Computed values

HgWSe2 (P-6m2) / r²SCAN+rVV10 / formation energy from the elements: -0.43 eV per atom
Ta5Re2Pt2 (I4/mmm), (001) face / r2SCAN / WF: 5.19 eV
Si39C41 (P-42m) / DD-r²SCANH / calculated band gap: 2.42 eV
Cs5Ge3 (C2) / r2SCAN (remark: the magnetic order is undecided) / net spin moment: 0.02 Bohr magnetons per atom
Zr36SiO36 (Cm), (010) face / PBEsol / surface formation energy: 1.94 J/m²
TaAsO5 (Ama2) / r2SCAN / optical dielectric constant calculated with r2SCAN: 3.55
ScGaB (P-6m2) / r2SCAN / theoretical density: 4.61 g cm⁻³ / cohesive energy: 4.91 eV per atom / electronic DOS g(E_F): 0.613 per eV per atom
TiCl2 (P63/mmc) / r²SCAN+D4 / bulk modulus K: 26 GPa
Hg7In2Se8S2 (P-4) / r²SCAN+rVV10 / elastic shear modulus: 13 GPa / elastic modulus: 35 GPa
Ca3TeO6 (R-3) / r2SCAN / calculated band gap: 3.84 eV
Mn4GeSi (P2/m) / r2SCAN / bulk modulus K: 86 GPa
K3Li5Bi2 (P-3m1) / PBEsol / formation energy from the elements: -0.40 eV per atom
FeSi23O47F (P1) / r2SCAN / theoretical density: 2.65 g cm⁻³ / signed distance to the hull of all other phases (positive above): 22 meV per atom / cohesive energy: 6.38 eV per atom
MnHfO3 (R-3) / r²SCAN+U+rVV10 / bulk modulus K: 165 GPa
Rh3IrIn4 (Im-3m) / r²SCAN+rVV10 / elastic shear modulus: 30.8 GPa / elastic modulus: 87.6 GPa
ScB2C (P42/mbc) / r2SCAN / formation energy from the elements: -0.65 eV per atom
LiMgSbO4 (I-4) / r2SCAN / elastic shear modulus: 60 GPa / elastic modulus: 153 GPa
Ba8V7O22 (C2/m) / r²SCAN+U / elastic shear modulus: 45 GPa / elastic modulus: 116 GPa
Ba2P2S6 (P-1) / r²SCAN+rVV10 / theoretical density: 3.50 g cm⁻³ / signed distance to the hull of all other phases (positive above): 9 meV per atom / cohesive energy: 4.39 eV per atom
Al3BC (P63mc) / r2SCAN / bulk modulus K: 150 GPa
LiBeVO4 (R3) / r2SCAN / net spin moment: 0.00 Bohr magnetons per atom
Sc7Al (P-3m1) / r2SCAN / formation energy from the elements: -0.11 eV per atom
ReBr4 (C2/m) / r²SCAN+rVV10 / elastic shear modulus: 12 GPa / elastic modulus: 31 GPa
Hf2TiWC4 (P2/m) / r2SCAN / elastic shear modulus: 212 GPa / elastic modulus: 510 GPa